Calculated properties

According to PBE, a (010) slab of Ag2O3 (Fdd2) (6.4 Å thick) has an ionization potential of 6.89 eV.